We ran r2SCAN on the CaPt5(10-11) surface (space group P6/mmm, hexagonal) (outermost layer half a plane of Pt, subsurface Pt and CaPt2) and found that its WF is 4.8 eV.

When the silver-tin pair (AgZn–SnZn) in wurtzite OZn (space group P63mc, hexagonal) is calculated with r2SCAN, the binding energy of the complex (isolated defects minus complex) for Ag_Zn[0] + Sn_Zn[2+] -> (Ag_Zn–Sn_Zn)[2+] is 0.31 eV and the binding energy of the complex (isolated defects minus complex) for Ag_Zn[1-] + Sn_Zn[2+] -> (Ag_Zn–Sn_Zn)[1+] is 1.01 eV.

When the hexagonal NNi3(11-21) surface (outermost layer half a plane of N, subsurface 3 Ni) is calculated with r2SCAN, the N surface-atom displacement along the outward normal, referenced to the slab center is -0.21 Å.

We ran HSE06 on the zinc vacancy (VZn) in OPYZn (space group R-3m, rhombohedral) and found that its (0/1-) level relative to the valence band maximum is 0.02 eV, its (0/1-) level's depth below the conduction band minimum is 2.02 eV, its (1-/2-) level relative to the valence band maximum is 0.09 eV and its (1-/2-) level's depth below the conduction band minimum is 1.95 eV.

When the CrF6W(10-14) surface (space group R-3, rhombohedral) (outermost layer F, subsurface F and CrWF2) is calculated with r²SCAN+U, the F surface-atom displacement along the outward normal, referenced to the slab center is -0.20 Å.

When S2Se2SnZr (space group Pmn21, orthorhombic) is calculated with r²SCAN+rVV10, the NN Zr–S separation is 2.56 Å, the NN Sn–S separation is 2.64 Å and the NN Sn–Se separation is 2.67 Å.

When the (010) surface of RbLiF2 (space group C2/c) (ending in 2 Rb over F, from the bulk band edges) is calculated with HSE06, the valence band maximum below the vacuum level is 7.5 eV.

We ran r2SCAN on the Ba6Ga5N(10-11) surface (space group R-3c, rhombohedral) (outermost layer Ga, subsurface Ba, Ba (out of Ba2Ga) and Ba) and found that its WF is 2.2 eV.

When the O14PW4(010) surface (space group P212121, orthorhombic) (outermost layer WO5 (out of W3O9), subsurface W2O10P2) is calculated with r2SCAN, the WF is 7.4 eV.

We ran r²SCAN+rVV10 on the BrI3Pb3S(100) surface (space group P21/m, monoclinic) (outermost layer I, subsurface I and Pb, from the bulk band edges) and found that its electron affinity χ is 4.1 eV.

We ran r²SCAN with HSE06 band edges on Nb on Zr's site in CaZr2TeO8 (space group Cmmm) and found that its unpaired-spin count for q = +1 is 0.00, its unpaired-spin count for q = 0 is 1 and its unpaired-spin count for q = -1 is 0.00.

We ran r2SCAN on the (112) surface of Sr2PdZn3Ga4 (space group P-4m2) (ending in ZnGa over Sr2PdZnGa2) and found that its WF is 3.5 eV.